{"formula": "shorted Hf₀.₅Zr₀.₅O₂-based FeCAP (Pca21 phase, (001) orientation) with CoSi₂(001) electrodes terminated by silicon", "case": "8 cation planes thick, ordered alloy, fluorite-type CoSi2 strained to fit the film, abrupt single-domain model, polarization counted from cubic fluorite, with 1/2 F added for each outermost cation at its top interface, polarized toward the top interface", "xc": "PBEsol with a finer k-mesh on r2SCAN+rVV10 geometries", "remark": "not checked against measurements; the electrode is strained by up to 5.1%; includes any change in the interface's reconstruction", "energy change from the stoichiometric interface (relative to F2 at 0 K, uncorrected) [eV per F added]": -3.23}